{"formula": "non-crystalline In-Zn oxide of metal composition In:Zn = 1:3", "case": "O atom (bonded to 1 In and 3 Zn; to 1 In and 4 Zn without the defect; 2.96 Å from the defect) at interstitial H (charge -1; as a hydroxyl; nearest metals Zn at 2.2 Å, Zn at 2.3 Å, In at 2.5 Å, In at 2.6 Å and In at 2.6 Å)", "xc": "LAK on r2SCAN geometries", "remark": "such values missed their lab check; a learned potential made the glass; it may ionize in a larger cell; metals trap two of the electrons, and in HSE06 such forms are almost never as stable as charge +1; includes a lasting rearrangement of the glass", "quadrupole coupling C_Q of ¹⁷O [MHz]": 2.02}
{"formula": "a-InGaZnO4 (low density, 5.24 g/cc)", "case": "O atom (bonded to 1 In, 1 Ga and 1 Zn at 1.84 to 2.05 Å), sample 3, generated by quenching, no defect introduced", "xc": "r2SCAN", "remark": "such values missed their lab check; a learned potential made the glass; the sign means little, as η is near 1", "quadrupole coupling C_Q of ¹⁷O [MHz]": -4.73, "field-gradient asymmetry η": 0.94}